Task: estimate the DFT-r2SCAN result for a neutral vacant H site (Va$_{H}$) (site 2 of 2) in monoclinic CsH$_{4}$AlO$_{2}$F$_{4}$ [C2/c, no. 15] (supercell size: 24 atoms).
Answer: theoretical width of the largest electronic gap close to E$_{F}$ 5.453 eV and theoretical electronic gap between occupied and empty levels 1.776 eV